DFT results

## MnFePd₆ in No. 123
r2SCAN results
mean Bader charge (Mn): 0.95 e
mean Bader charge (Fe): 0.85 e
mean Bader charge (Pd): -0.30 e

## Gd₂GeWO₈ in No. 82
r2SCAN results
mean Bader charge (Gd): 2.25 e
mean Bader charge (Ge): 2.45 e
mean Bader charge (W): 3.05 e
mean Bader charge (O): -1.25 e

## Hf₂C in No. 62
r2SCAN results
mean Bader charge (Hf): 1.19 e
mean Bader charge (C): -2.38 e

## Fe5Al in C2/m
r2SCAN results
mean Bader charge (Fe): -0.27 e
mean Bader charge (Al): 1.37 e

## CuGeP₂ in No. 122
r2SCAN results
mean Bader charge (Cu): 0.29 e
mean Bader charge (Ge): 0.70 e
mean Bader charge (P): -0.50 e

## La₂MgNiO₆ in No. 148
r2SCAN+U results
mean Bader charge (La): 2.15 e
mean Bader charge (Mg): 1.75 e
mean Bader charge (Ni): 1.56 e
mean Bader charge (O): -1.27 e

## BaCo2(PO4)2·H2O in C2
r2SCAN+U results
mean Bader charge (Ba): 1.71 e
mean Bader charge (Co): 1.45 e
mean Bader charge (H): 0.63 e
mean Bader charge (P): 3.86 e
mean Bader charge (O): -1.51 e

## Y₄As₃Se in No. 139
r2SCAN results
mean Bader charge (Y): 1.81 e
mean Bader charge (As): -1.90 e
mean Bader charge (Se): -1.52 e

## kappa-Hf₉Mo₄P
r2SCAN results
mean Bader charge (Hf): 0.83 e
mean Bader charge (Mo): -1.34 e
mean Bader charge (P): -2.13 e

## C₉H₄Cl₃IO in No. 2
r2SCAN+rVV10 results
mean Bader charge (C): 0.11 e
mean Bader charge (H): 0.11 e
mean Bader charge (O): -1.13 e
mean Bader charge (I): 0.42 e
mean Bader charge (Cl): -0.23 e

## HfZrRh in No. 107
r2SCAN results
mean Bader charge (Rh): -1.64 e

## C₈H₅BrN₄ in No. 14
r2SCAN+rVV10 results
mean Bader charge (C): 0.57 e
mean Bader charge (H): 0.12 e
mean Bader charge (N): -1.28 e
mean Bader charge (Br): -0.02 e

## Rb₂BiMoO₄(PO₄) in No. 73
r2SCAN results
mean Bader charge (Rb): 0.90 e
mean Bader charge (Bi): 2.15 e
mean Bader charge (Mo): 2.69 e
mean Bader charge (P): 3.86 e
mean Bader charge (O): -1.31 e

## NbNiCuZn in No. 216
r2SCAN results
mean Bader charge (Nb): 1.13 e
mean Bader charge (Ni): -0.69 e
mean Bader charge (Cu): -0.45 e
mean Bader charge (Zn): 0.01 e

## Sr₃LaIn₂ in No. 26
r2SCAN results
mean Bader charge (Sr): 1.19 e
mean Bader charge (La): 1.00 e
mean Bader charge (In): -2.28 e

## LaPd₂Pt₃ in No. 191
r2SCAN results
mean Bader charge (La): 1.78 e
mean Bader charge (Pd): -0.20 e
mean Bader charge (Pt): -0.46 e

## LaPd₂Sb₂ in No. 129
r2SCAN results
mean Bader charge (La): 1.62 e
mean Bader charge (Pd): -0.71 e
mean Bader charge (Sb): -0.10 e

## LaCe₃Y₂N₆ in No. 12
r2SCAN results
mean Bader charge (La): 1.69 e
mean Bader charge (Ce): 1.81 e
mean Bader charge (Y): 1.93 e
mean Bader charge (N): -1.83 e

## AgAs₁₅ in No. 2
r2SCAN+rVV10 results
mean Bader charge (Ag): 0.17 e
mean Bader charge (As): -0.01 e

## MnTaS₄ in No. 31
r2SCAN+rVV10 results
mean Bader charge (Mn): 1.32 e
mean Bader charge (Ta): 1.99 e
mean Bader charge (S): -0.83 e

## YBrCl₂ in No. 12
r2SCAN+rVV10 results
mean Bader charge (Y): 2.15 e
mean Bader charge (Br): -0.69 e
mean Bader charge (Cl): -0.73 e

## LaMg₁₁Ag in No. 12
r2SCAN results
mean Bader charge (La): 1.10 e
mean Bader charge (Ag): -4.86 e

## MgCr₃(SO₄)₃(SeO₄)₃ in No. 1
r2SCAN+U results
mean Bader charge (Mg): 1.80 e
mean Bader charge (Cr): 2.07 e
mean Bader charge (Se): 3.05 e
mean Bader charge (S): 4.14 e
mean Bader charge (O): -1.23 e

## ScZr₅Al₆ in No. 71
r2SCAN results
mean Bader charge (Sc): 1.28 e
mean Bader charge (Zr): 0.75 e
mean Bader charge (Al): -0.84 e

## Y₅PS₅ in No. 12
r2SCAN results
mean Bader charge (Y): 1.88 e
mean Bader charge (P): -2.04 e
mean Bader charge (S): -1.47 e

## Zr₆NbRh₅ in No. 71
r2SCAN results
mean Bader charge (Zr): 1.43 e
mean Bader charge (Nb): -0.53 e
mean Bader charge (Rh): -1.61 e

## Pt₃Bi₂Te₂ in No. 12
r2SCAN results
mean Bader charge (Pt): -0.60 e
mean Bader charge (Bi): 0.66 e
mean Bader charge (Te): 0.23 e

## FeNbO3F in P21/m
r2SCAN+U results
mean Bader charge (Fe): 1.54 e
mean Bader charge (Nb): 2.86 e
mean Bader charge (O): -1.20 e
mean Bader charge (F): -0.79 e

## Hg2IBr in I4mm
r2SCAN+rVV10 results
mean Bader charge (Hg): 0.38 e
mean Bader charge (I): -0.28 e
mean Bader charge (Br): -0.48 e

## KLiPbSe₂ in No. 12
r2SCAN+rVV10 results
mean Bader charge (K): 0.80 e
mean Bader charge (Li): 0.87 e
mean Bader charge (Pb): 0.81 e
mean Bader charge (Se): -1.24 e

## RbCeIn₂Cl₆ in No. 146
r2SCAN+U results
mean Bader charge (Rb): 0.88 e
mean Bader charge (Ce): 2.09 e
mean Bader charge (In): 0.80 e
mean Bader charge (Cl): -0.76 e

## Rb₂Ag₂GeS₄ in No. 15
r2SCAN+rVV10 results
mean Bader charge (Rb): 0.82 e
mean Bader charge (Ag): 0.35 e
mean Bader charge (Ge): 1.40 e
mean Bader charge (S): -0.93 e